Crystal & Space group & System & Theory & Remark & Result \\
\hline
the aqueous reaction H2O + GeCl2(OH)(OGeH3) → GeH3(OH) + GeCl2(OH)2 & - & undissociated molecules at 1 mol/L in pure water, no explicit solvent & DLPNO-CCSD(T)/CBS//B3LYP-D4 plus ωB97M-V/SMD solvation & checked against only a few measurements & Gibbs free energy of reaction at 25 °C 1.7 kJ/mol \\
isolated neutral Sc–Mo atom pair & - & ΔE = E$_{pair}$ − ΣE_atom, lowest electronic state identified & scalar-relativistic MP2 & not checked against measurements & interaction energy at a separation of 0.4 Å 2896.0 eV; interaction energy at a separation of 0.45 Å 2075.1 eV; interaction energy at a separation of 0.5 Å 1528.2 eV; interaction energy at a separation of 0.6 Å 875.6 eV; interaction energy at a separation of 0.7 Å 521.0 eV; interaction energy at a separation of 0.8 Å 304.7 eV \\
alpha-Al2O3 & R-3c & Nb on Al's site, in its lowest form at each charge & DD-r2SCAN & the supercell may bias an open shell's anisotropy; not checked against measurements & slope of the defect formation energy versus biaxial strain in the (001) plane (tensile positive) for charge state 0 -316 meV/%; slope of defect formation energy vs. axial tensile strain, uniaxial stress in the [100] direction, q = 0 -111 meV/% \\
Rh$_{2}$Si & #62 & (110)-oriented surface, outer planes as cut: Rh/Rh/Rh/Rh at depths of 0.0/0.4/0.6/1.0 Å, axes: 5.5 × 3.9 × 7.4 Å & RPBE//rev-vdW-DF2 & not checked against measurements & γ$_{surf}$ (at mid-range chemical potentials) 2.10 J m⁻² \\
lone Pt adatom on the Ru(0001)-(1×1)-H surface with H at the fcc sites & - & - & transition-state theory on r2SCAN+rVV10 & this method missed its lab check on barriers; a lower route may have been missed; a lower site may have been missed; the adatom is metastable, as it's lower once it enters or rearranges the surface; the prefactor is assumed, and may be tenfold off; only a scale, as the barrier is under 3 kT & hopping rate per path in the easiest direction at 25 °C 5.1e+12 s⁻¹; hopping rate per path in the easiest direction at 100 °C 6.7e+12 s⁻¹; hopping rate per path in the easiest direction at 250 °C 9.8e+12 s⁻¹; hopping rate per path in the easiest direction at 400 °C 1.3e+13 s⁻¹ \\
clean (110) surface of molybdenum & - & reaction GaMe3 → C3H8Ga* + H* (by C-H scission; GaMe3 = trimethylgallium) at a full inhibitor layer of butanethiol (bound by BuSH → C4H9S* + ½ H2; 5.9 per nm²), A = 1.54 nm², P = 10 Pa & transition-state theory on r2SCAN+rVV10 & not checked against measurements; an unconfirmed saddle; with estimated vibrations & Arrhenius parameter E$_{a}$ for the rate constant from the adsorbed state at 250 °C 2.24 eV; log10(ν / s⁻¹) of the reaction out of the adsorbed state at 250 °C 10.9; log10 of the forward rate constant from the adsorbed state (s⁻¹) at 250 °C -10.7; base-10 logarithm of the reverse rate coefficient in s⁻¹ at 250 °C 3.2; log10 γ (γ = reaction probability per collision) at 250 °C -23.9 \\
aqueous conversion of [Ti(SO4)2(H2O)4] (pentagonal bipyramidal, singlet, ligand bound by 3 sulfuryl O) to [Ti(HSO4)2(OH)2(H2O)2] (octahedral, singlet, ligand bound by 2 sulfuryl O, protonated at sulfuryl O ×2) & - & balanced by liquid water; ligand, in any protonation state: sulfate & r2SCAN-D4/SMD//B3LYP-D4 with no outer waters & not checked against measurements & ΔG⦵ at 25 °C 9.3 kJ/mol \\
gaseous ZrCl4(NH3) & - & name: amminetetrachlorozirconium & ωB97M-V//ωB97X-D3(BJ) & - & Zr-centred 4d character of the orbital holding the additional electron in the structurally relaxed anion 73 %; Cl-centred 3p character of the orbital holding the additional electron in the structurally relaxed anion 14 %; fraction of the relaxed anion's excess-electron orbital outside the occupied free-atom shells 9 %; excess-electron orbital RMS radius (optimised anion) 1.6 Å \\